Task: estimate the DFT (r2SCAN) result for AgSi2BO6 (space group C2/c, no. 15).
Answer: average frequency weighted by the Ag partial VDOS 92 1/cm, average frequency weighted by the Si partial VDOS 597 1/cm, average frequency weighted by the B partial VDOS 828 1/cm and average frequency weighted by the O partial VDOS 543 1/cm

Task: estimate the DFT (r2SCAN) result for In4Pt4Y (space group P6_3/mmc, no. 194).
Answer: average frequency weighted by the Y partial VDOS 147 1/cm, average frequency weighted by the Pt partial VDOS 92 1/cm and average frequency weighted by the In partial VDOS 126 1/cm

Task: estimate the DFT (r2SCAN) result for Mg3Cs4H10 (space group Cmce, no. 64).
Answer: average frequency weighted by the Cs partial VDOS 59 1/cm, average frequency weighted by the Mg partial VDOS 237 1/cm and average frequency weighted by the H partial VDOS 816 1/cm

Q: What does r²SCAN+rVV10 give for SnHgCu2Te2S2 (space group C2, no. 5)?
A: The average frequency weighted by the Cu partial VDOS is 116 1/cm, the average frequency weighted by the Hg partial VDOS is 59 1/cm, the average frequency weighted by the Sn partial VDOS is 131 1/cm, the average frequency weighted by the Te partial VDOS is 115 1/cm and the average frequency weighted by the S partial VDOS is 249 1/cm.

Task: estimate the r²SCAN+rVV10 result for AgLaSrS3 (space group P2_1/m, no. 11).
Answer: average frequency weighted by the Ag partial VDOS 82 1/cm, average frequency weighted by the Sr partial VDOS 111 1/cm, average frequency weighted by the La partial VDOS 112 1/cm and average frequency weighted by the S partial VDOS 213 1/cm

Q: What does r²SCAN+rVV10 give for Rb3BAs2 (space group C2/c, no. 15)?
A: The average frequency weighted by the Rb partial VDOS is 68 1/cm, the average frequency weighted by the B partial VDOS is 537 1/cm and the average frequency weighted by the As partial VDOS is 122 1/cm.

Q: What does DFT (r2SCAN) give for OsNa4H6 (space group R-3c, no. 167)?
A: The average frequency weighted by the Na partial VDOS is 167 1/cm, the average frequency weighted by the Os partial VDOS is 120 1/cm and the average frequency weighted by the H partial VDOS is 1012 1/cm.

Q: What does DFT (r2SCAN) give for Ca5SnS6 (space group C2/m)?
A: The average frequency weighted by the Ca partial VDOS is 181 1/cm, the average frequency weighted by the Sn partial VDOS is 86 1/cm and the average frequency weighted by the S partial VDOS is 202 1/cm.

Task: estimate the r²SCAN+U result for CoNiSrF6 (space group P-31c, no. 163).
Answer: average frequency weighted by the Sr partial VDOS 138 1/cm, average frequency weighted by the Ni partial VDOS 236 1/cm, average frequency weighted by the Co partial VDOS 220 1/cm and average frequency weighted by the F partial VDOS 279 1/cm

Task: estimate the DFT (r2SCAN) result for CsCl-type GaIr (space group Pm-3m, no. 221).
Answer: average frequency weighted by the Ir partial VDOS 114 1/cm and average frequency weighted by the Ga partial VDOS 185 1/cm

Q: What does DFT (r2SCAN) give for Mg4P6ON12 (space group I-43m, no. 217)?
A: The average frequency weighted by the Mg partial VDOS is 307 1/cm, the average frequency weighted by the P partial VDOS is 596 1/cm, the average frequency weighted by the O partial VDOS is 375 1/cm and the average frequency weighted by the N partial VDOS is 679 1/cm.

Task: estimate the DFT (r2SCAN) result for Ba4O3F2 (space group C2/m, no. 12).
Answer: average frequency weighted by the Ba partial VDOS 98 1/cm, average frequency weighted by the O partial VDOS 251 1/cm and average frequency weighted by the F partial VDOS 202 1/cm

Q: What does r²SCAN+U give for Y2NiRhO6 (space group P21/c)?
A: The arithmetic mean of the phonon frequencies is 336 1/cm, the Debye temperature from the mean phonon frequency is 644 K, the largest gap in the vibrational density of states (VDOS) is 11 1/cm, the ZPVE is 62.4 meV atom⁻¹ and the constant-volume specific heat capacity at 298 K is 0.452 J/(g K).

Task: estimate the DFT (r2SCAN) result for Mg2TeO5 (space group C2/c).
Answer: average frequency weighted by the Mg partial VDOS 322 1/cm, average frequency weighted by the Te partial VDOS 261 1/cm and average frequency weighted by the O partial VDOS 477 1/cm

Task: estimate the r²SCAN+U result for MoV2F8 (space group C2/m, no. 12).
Answer: arithmetic mean of the phonon frequencies 285 1/cm, Debye temperature from the mean phonon frequency 546 K, largest gap in the vibrational density of states (VDOS) 49 1/cm, ZPVE 52.9 meV atom⁻¹ and constant-volume specific heat capacity at 298 K 0.658 J/(g K)

Q: What does r²SCAN+U give for BaFe3P3O12 (space group Imma, no. 74)?
A: The average frequency weighted by the Ba partial VDOS is 103 1/cm, the average frequency weighted by the Fe partial VDOS is 215 1/cm, the average frequency weighted by the P partial VDOS is 636 1/cm and the average frequency weighted by the O partial VDOS is 505 1/cm.

Q: What does r²SCAN+U give for CsFeS2O8 (space group P-3, no. 147)?
A: The average frequency weighted by the Cs partial VDOS is 59 1/cm, the average frequency weighted by the Fe partial VDOS is 241 1/cm, the average frequency weighted by the S partial VDOS is 682 1/cm and the average frequency weighted by the O partial VDOS is 506 1/cm.

Q: What does DFT (r2SCAN) give for BaAg2Sn2 (space group I4/mmm)?
A: The average frequency weighted by the Ba partial VDOS is 80 1/cm, the average frequency weighted by the Ag partial VDOS is 83 1/cm and the average frequency weighted by the Sn partial VDOS is 105 1/cm.

Task: estimate the DFT (r2SCAN) result for NbBa2TlO6 (space group I4/m, no. 87).
Answer: average frequency weighted by the Tl partial VDOS 125 1/cm, average frequency weighted by the Ba partial VDOS 95 1/cm, average frequency weighted by the Nb partial VDOS 249 1/cm and average frequency weighted by the O partial VDOS 346 1/cm

Task: estimate the DFT (r2SCAN) result for Fe2Ta4N (space group Fd-3m, no. 227).
Answer: average frequency weighted by the Ta partial VDOS 145 1/cm, average frequency weighted by the Fe partial VDOS 227 1/cm and average frequency weighted by the N partial VDOS 549 1/cm

Q: What does r²SCAN+rVV10 give for V2ZnO2F8 (space group P-1, no. 2)?
A: The average frequency weighted by the Zn partial VDOS is 182 1/cm, the average frequency weighted by the V partial VDOS is 393 1/cm, the average frequency weighted by the O partial VDOS is 447 1/cm and the average frequency weighted by the F partial VDOS is 320 1/cm.

Task: estimate the DFT (r2SCAN) result for NaC4N3 (space group P-1, no. 2).
Answer: average frequency weighted by the Na partial VDOS 173 1/cm, average frequency weighted by the C partial VDOS 810 1/cm and average frequency weighted by the N partial VDOS 529 1/cm

Task: estimate the DFT (r2SCAN) result for ZrGeO4 (space group I41/a).
Answer: average frequency weighted by the Zr partial VDOS 230 1/cm, average frequency weighted by the Ge partial VDOS 292 1/cm and average frequency weighted by the O partial VDOS 492 1/cm

Q: What does r²SCAN+rVV10 give for SnGeTe2 (space group R3m)?
A: The arithmetic mean of the phonon frequencies is 97 1/cm, the Debye temperature from the mean phonon frequency is 187 K, the largest gap in the vibrational density of states (VDOS) is 25 1/cm, the ZPVE is 18.1 meV atom⁻¹ and the constant-volume specific heat capacity at 298 K is 0.219 J/(g K).

Q: What does DFT (r2SCAN) give for Sn3Sr5 (space group I4/mcm, no. 140)?
A: The arithmetic mean of the phonon frequencies is 91 1/cm, the Debye temperature from the mean phonon frequency is 174 K, the largest gap in the vibrational density of states (VDOS) is 24 1/cm, the ZPVE is 16.9 meV atom⁻¹ and the constant-volume specific heat capacity at 298 K is 0.247 J/(g K).

Q: What does DFT (r2SCAN) give for BaTaSbO6 (space group P-31c)?
A: The average frequency weighted by the Ba partial VDOS is 88 1/cm, the average frequency weighted by the Ta partial VDOS is 170 1/cm, the average frequency weighted by the Sb partial VDOS is 236 1/cm and the average frequency weighted by the O partial VDOS is 450 1/cm.

Task: estimate the DFT (r2SCAN) result for TaGa2SbO8 (space group Cmmm, no. 65).
Answer: average frequency weighted by the Ga partial VDOS 225 1/cm, average frequency weighted by the Ta partial VDOS 168 1/cm, average frequency weighted by the Sb partial VDOS 239 1/cm and average frequency weighted by the O partial VDOS 477 1/cm

Q: What does DFT (r2SCAN) give for BiSrSbO6 (space group P-31c, no. 163)?
A: The average frequency weighted by the Sr partial VDOS is 124 1/cm, the average frequency weighted by the Bi partial VDOS is 158 1/cm, the average frequency weighted by the Sb partial VDOS is 230 1/cm and the average frequency weighted by the O partial VDOS is 432 1/cm.

Task: estimate the r²SCAN+U result for Cr4Mn3LaO12 (space group Im-3, no. 204).
Answer: average frequency weighted by the La partial VDOS 143 1/cm, average frequency weighted by the Mn partial VDOS 258 1/cm, average frequency weighted by the Cr partial VDOS 325 1/cm and average frequency weighted by the O partial VDOS 466 1/cm

Q: What does DFT (r2SCAN) give for VLaO4 (space group I4_1/a, no. 88)?
A: The average frequency weighted by the La partial VDOS is 127 1/cm, the average frequency weighted by the V partial VDOS is 411 1/cm and the average frequency weighted by the O partial VDOS is 414 1/cm.

Q: What does r²SCAN+U+rVV10 give for Fe2(C2O4)(HPO4)2·2H2O (space group P-1, no. 2)?
A: The average frequency weighted by the Fe partial VDOS is 256 1/cm, the average frequency weighted by the H partial VDOS is 1648 1/cm, the average frequency weighted by the C partial VDOS is 978 1/cm, the average frequency weighted by the P partial VDOS is 637 1/cm and the average frequency weighted by the O partial VDOS is 505 1/cm.

Q: What does DFT (r2SCAN) give for Ir6Sr4O19 (space group I23, no. 197)?
A: The arithmetic mean of the phonon frequencies is 343 1/cm, the Debye temperature from the mean phonon frequency is 658 K, the largest gap in the vibrational density of states (VDOS) is 38 1/cm, the ZPVE is 63.8 meV atom⁻¹ and the constant-volume specific heat capacity at 298 K is 0.310 J/(g K).